| Formula | Space group | Functional | Remark | ΔE_mix vs. P6/mmm LaZn₃Si₂ and P6/mmm PrZn₃Si₂ [meV atom⁻¹] |
|---|---|---|---|---|
| LaPrZn₆Si₄ | P6/mmm | PET-OMat-S (machine-learned potential) | doubtful: the cell and its end members may not have kept one structure | 0.647 |